4H-SiC:Ti (P63mc, [Ti] = 1.3×10²¹ cm⁻³, 2.78% of C sites), periodically repeated neutral dopants, k site coordinated by 4 Si, r2SCAN lattice constants of the pristine host, site symmetry m, no SOC by HSE06 on r2SCAN geometries (remark: not checked against measurements) => calculated mean energy of the lowest impurity band in the gap (above the valence band edge) 1.03 eV, calculated bottom of the lowest impurity band in the gap (above the valence band edge) 0.98 eV, calculated top of the lowest impurity band in the gap (above the valence band edge) 1.18 eV, filling of the lowest impurity band in the gap 100 %, share on Ti of the lowest impurity band in the gap 44 %, share on Ti's neighbors of the lowest impurity band in the gap 26 %